Within r2SCAN with HSE06 band edges, niobium replacing indium (NbIn) in indium aluminum nitride (InAl₇N₈) (Cm) (an ordered alloy) (remark: a further charge may be stable) is found to have a most positive stable charge of 2 e and a minimum stable charge state of 0.00 e. Within r2SCAN with HSE06 band edges, magnesium at an interstitial site (Mgᵢ) in zinc-blende GeSi (remark: a lower state may be missing; a further charge may be stable) is found to have a most positive stable charge of 2 e and a minimum stable charge state of 1 e. Within DD-RSH-CAM, chlorine replacing nitrogen (ClN) in anosovite-type tritantalum pentanitride (on the 8f site with 3 Ta neighbours at a mean 2.01 Å) (remark: a further charge may be stable) is found to have a most positive stable charge of 2 e and a minimum stable charge state of 0.00 e. Within r2SCAN with HSE06 band edges, silver replacing tin (AgSn) in cassiterite (stannic oxide) is found to have a most positive stable charge of 1 e and a minimum stable charge state of -1 e. Gold replacing tungsten (AuW) in 2H-tungsten(IV) selenide was studied in DD-RSH-CAM, where its most positive stable charge equals 1 e. Cobalt at an interstitial site (Coᵢ) in wurtzite cadmium(II) selenide was studied in DD-RSH-CAM (remark: a lower state may be missing; a further charge may be stable; this method missed its lab check), where its most positive stable charge equals 2 e and its minimum stable charge state equals 0.00 e. Within r2SCAN with HSE06 band edges, gallium replacing tellurium (GaTe) in paratellurite (tellurium(IV) oxide) (remark: a further charge may be stable) is found to have a most positive stable charge of -1 e. Zr on Ga's site in zinc-blende GaSb (F-43m) was studied in HSE06 (remark: this method missed its lab check), where its most positive stable charge equals 1 e and its minimum stable charge state equals -1 e. Within DD-RSH-CAM, palladium at an interstitial site (Pdᵢ) in GaN (gallium(III) nitride) (remark: a lower state may be missing; a further charge may be stable; a charge may not be stable; this method missed its lab check) is found to have a most positive stable charge of 3 e. Within DD-RSH-CAM, Li on Hf's site in monoclinic HfO2 (P21/c) is found to have a most positive stable charge of 1 e and a minimum stable charge state of -3 e. Within DD-RSH-CAM, bromine replacing oxygen (BrO) in HfZrO₄ (hafnium zirconate) (Cmmm) (on the 4g site with 1 Hf + 2 Zr neighbours at a mean 2.10 Å) (remark: a lower state may be missing; a further charge may be stable; this method missed its lab check) is found to have a most positive stable charge of 1 e and a minimum stable charge state of -1 e. Within HSE06, Bi on Mg's site in MgO (Fm-3m) is found to have a most positive stable charge of 3 e and a minimum stable charge state of -1 e. Within DD-RSH-CAM, In on Mg's site in rutile MgF2 (P42/mnm) (remark: a further charge may be stable; this method missed its lab check) is found to have a most positive stable charge of 1 e and a minimum stable charge state of -1 e. Within DD-RSH-CAM, germanium replacing tungsten (GeW) in WO₃ (tungstic oxide) (P2₁/c) (remark: a further charge may be stable) is found to have a most positive stable charge of 3 e and a minimum stable charge state of -2 e. Within r2SCAN+rVV10 with HSE06 band edges, interstitial Mg in trigonal Te (P3121) (remark: a further charge may be stable; a lower state may be missing; this method missed its lab check) is found to have a most positive stable charge of 2 e and a minimum stable charge state of 0.00 e. Palladium at an interstitial site (Pdᵢ) in β-gallia was studied in DD-RSH-CAM (remark: a further charge may be stable; a lower state may be missing; this method missed its lab check), where its most positive stable charge equals 4 e and its minimum stable charge state equals 0.00 e.